Calculated properties

compound  symmetry  theory  density of states within about 0.4 eV of the Fermi energy [states/eV per atom]  electron spin polarization in an energy window around EF [%]  largest local magnetic moment (spin contribution) [Bohr magnetons]
V2Sn2S5Se3  Pm  rev-vdW-DF2  0.542  38.90  0.833